Computed values

Crystal	Space group	Case	Functional	Remark	Result
an adlayer of TiCp on Si-terminated C54-TiSi2(111)	-	1.82 nm² cell	rev-vdW-DF2	a forced packing, past saturation	electron work function at a surface coverage of 4.4 nm⁻² 3.72 eV; layer-averaged Bader charge of the adsorbates at a surface density of 4.4 nm⁻² 0.62 e
bare TiN(100)	-	inhibitor layer of pivalic acid (bound by tBuCOOH → C5H9O2* + ½ H2), 1.78 nm² cell, 0.6 molecules per nm²	r2SCAN+rVV10	its electronic state is in doubt	surface work function 2.88 eV
an adlayer of atomic Cl on Si-terminated NbSi2(10-12)	-	1.53 nm² cell	rev-vdW-DF2	-	electron work function at a surface coverage of 0.7 nm⁻² 4.91 eV; layer-averaged Bader charge of the adsorbates at a surface density of 0.7 nm⁻² -0.70 e; electron work function at a surface coverage of 2.6 nm⁻² 4.77 eV; layer-averaged Bader charge of the adsorbates at a surface density of 2.6 nm⁻² -0.70 e; electron work function at a surface coverage of 3.9 nm⁻² 4.69 eV; layer-averaged Bader charge of the adsorbates at a surface density of 3.9 nm⁻² -0.70 e
BH adsorbed on Ir(111)	-	slab area 1.03 × 10⁻¹⁴ cm² per cell	rev-vdW-DF2	-	electron work function at a surface coverage of 1.0 nm⁻² 5.76 eV; layer-averaged Bader charge of the adsorbates at a surface density of 1.0 nm⁻² 0.30 e; electron work function at a surface coverage of 3.9 nm⁻² 5.79 eV; layer-averaged Bader charge of the adsorbates at a surface density of 3.9 nm⁻² 0.32 e; electron work function at a surface coverage of 7.8 nm⁻² 5.78 eV; layer-averaged Bader charge of the adsorbates at a surface density of 7.8 nm⁻² 0.34 e
clean (111) surface of copper	-	full inhibitor layer of benzaldehyde (bound by benzaldehyde → C7H5O* + ½ H2), inhibitor coverage 4.7 nm⁻² (molecules), 1.48 nm² cell	r2SCAN+rVV10	the full layer is unfavourable at 200 °C and 100 Pa; this layer may not form	surface work function 3.07 eV
pseudomorphic Ag on Pd(100)	-	3 monolayers	r2SCAN+rVV10	the slab's magnetism may be an artefact	workfunction 4.39 eV; shortest bond from the contact layer to a substrate Pd atom 2.82 Å; Bader atomic charge averaged over the first layer 0.07 e; magnitude of the Hirshfeld spin moment per top-layer atom 0.00 Bohr magnetons; top-layer εd relative to EF -4.45 eV
CoSi	No. 198	unsupported 1.1-nm-thick nanosheet with (100) faces, made, 20-atomic-layer slab, Co/Si termination on both sides, each cut 1.32 Å above the adjacent Co/Si layer	RPBE on rescaled r2SCAN geometries	this method missed its lab check on elements' work functions	WF 4.57 eV
pseudomorphically strained Zr thin film on an adsorbate-free ZrN(100) substrate	-	1 ML	r2SCAN+rVV10	-	workfunction 3.97 eV; shortest bond from the contact layer to a substrate N atom 2.23 Å; Bader atomic charge averaged over the first layer 0.28 e; magnitude of the Hirshfeld spin moment per top-layer atom 0.70 Bohr magnetons; top-layer εd relative to EF 1.47 eV
an adlayer of SiH3 on Si-terminated CoSi2(111)	-	1.12 nm² cell	rev-vdW-DF2	-	electron work function at a surface coverage of 3.6 nm⁻² 4.90 eV; layer-averaged Bader charge of the adsorbates at a surface density of 3.6 nm⁻² -0.05 e; electron work function at a surface coverage of 4.5 nm⁻² 4.70 eV; layer-averaged Bader charge of the adsorbates at a surface density of 4.5 nm⁻² -0.07 e; electron work function at a surface coverage of 5.4 nm⁻² 4.61 eV; layer-averaged Bader charge of the adsorbates at a surface density of 5.4 nm⁻² -0.09 e
CoAl	Pm-3m	free-standing 1.2 nm thick (110) film, 6 atomic layers, with 8.9 F atoms/nm² adsorbed in an ordered layer on the top face	r2SCAN on rescaled PBEsol geometries	this method missed its lab check on elements' work functions	(Φ_top + Φ_bottom)/2 5.00 eV
1,3-CHD/Ru(10-15)	-	1.35 nm² cell, chd: 1,3-cyclohexadiene	rev-vdW-DF2	at best metastable in rev-vdW-DF2	electron work function at a surface coverage of 2.2 nm⁻² 3.89 eV; layer-averaged Bader charge of the adsorbates at a surface density of 2.2 nm⁻² -0.39 e
I/RuAl(100) adlayer system with atomic I on the Al termination	-	slab area 1.07 × 10⁻¹⁴ cm² per cell	rev-vdW-DF2	-	electron work function at a surface coverage of 0.9 nm⁻² 4.23 eV; layer-averaged Bader charge of the adsorbates at a surface density of 0.9 nm⁻² -0.78 e; electron work function at a surface coverage of 1.9 nm⁻² 4.36 eV; layer-averaged Bader charge of the adsorbates at a surface density of 1.9 nm⁻² -0.74 e; electron work function at a surface coverage of 2.8 nm⁻² 4.62 eV; layer-averaged Bader charge of the adsorbates at a surface density of 2.8 nm⁻² -0.73 e
an adlayer of NO on Pt(111)	-	1.29 nm² cell	rev-vdW-DF2	-	electron work function at a surface coverage of 7.0 nm⁻² 6.01 eV; layer-averaged Bader charge of the adsorbates at a surface density of 7.0 nm⁻² -0.31 e; electron work function at a surface coverage of 9.3 nm⁻² 5.90 eV; layer-averaged Bader charge of the adsorbates at a surface density of 9.3 nm⁻² -0.27 e; electron work function at a surface coverage of 11.7 nm⁻² 5.72 eV; layer-averaged Bader charge of the adsorbates at a surface density of 11.7 nm⁻² -0.23 e
one Al atom on defect-free freestanding single-layer 1T-TiS2	-	as-landed position, N_sheet = 48 with PBC	r2SCAN+rVV10	-	electron work function at the surface on the atom's side 5.31 eV
pseudomorphic Ta film on Hf(0001)	-	3 atomic layers	r2SCAN+rVV10	the slab's magnetism may be an artefact	workfunction 4.50 eV; shortest bond from the contact layer to a substrate Hf atom 2.97 Å; magnitude of the Hirshfeld spin moment per top-layer atom 0.66 Bohr magnetons; top-layer εd relative to EF 1.21 eV
H/Al(110) with 4.4 H atoms nm⁻² adsorbed on the originally clean surface	-	periodic surface cell, 0.90 nm² in area	r2SCAN+rVV10	a rebuilt layer, which a real surface needn't reach; this method missed its lab check on level shifts	work function (WF) 4.58 eV; change in work function from the unmodified surface 0.40 eV
pseudomorphic Au film on Ti(0001)	-	3 atomic layers	r2SCAN+rVV10	the slab's magnetism may be an artefact	workfunction 5.25 eV; shortest bond from the contact layer to a substrate Ti atom 2.77 Å; magnitude of the Hirshfeld spin moment per top-layer atom 0.00 Bohr magnetons; top-layer εd relative to EF -3.57 eV
an adlayer of C6H6 on Si-terminated tetragonal WSi2(112)	-	1.24 nm² cell	rev-vdW-DF2	-	electron work function at a surface coverage of 0.8 nm⁻² 4.27 eV; layer-averaged Bader charge of the adsorbates at a surface density of 0.8 nm⁻² -1.01 e; electron work function at a surface coverage of 1.6 nm⁻² 4.16 eV; layer-averaged Bader charge of the adsorbates at a surface density of 1.6 nm⁻² -1.02 e
W	No. 229	unsupported 0.67-nm-thick nanosheet with (110) faces, made, 3-atomic-layer slab, ordered Cl adsorption on the top side at a coverage of 7 × 10¹⁴ atoms/cm²	RPBE on rescaled r2SCAN geometries	this method missed its lab check on elements' work functions	(Φ_top + Φ_bottom)/2 4.50 eV
Rh	No. 225	unsupported 0.66-nm-thick nanosheet with (111) faces, made, 3-atomic-layer slab, ordered F adsorption on the top side at a coverage of 8 × 10¹⁴ atoms/cm²	r²SCAN	this method missed its lab check on elements' work functions	(Φ_top + Φ_bottom)/2 5.89 eV
Nb	No. 229	unsupported 1.17-nm-thick nanosheet with (110) faces, made, 5-layer slab	PBEsol on rescaled r2SCAN geometries	this method missed its lab check on elements' work functions	WF 4.62 eV
pseudomorphic Mo on V(100)	-	1 monolayer	r2SCAN+rVV10	the slab's magnetism may be an artefact	workfunction 4.06 eV; shortest bond from the contact layer to a substrate V atom 2.53 Å; Bader atomic charge averaged over the first layer -0.53 e; magnitude of the Hirshfeld spin moment per top-layer atom 0.58 Bohr magnetons; top-layer εd relative to EF 0.05 eV
Mo	No. 229	unsupported 0.63-nm-thick nanosheet with (100) faces, made, 4-atomic-layer slab, ordered Cl adsorption on the top side at a coverage of 10.1 × 10¹⁴ atoms/cm²	RPBE on rescaled r2SCAN geometries	this method missed its lab check on elements' work functions	(Φ_top + Φ_bottom)/2 4.20 eV
Mo2N	No. 141	freestanding [100]-oriented nanowire, 0.8 nm in diameter,, 18-atom Mo12N6 repeat unit	PBEsol on rescaled r2SCAN geometries	this method missed its lab check on elements' work functions; partly reconstructed from the ideal cut	WF 3.98 eV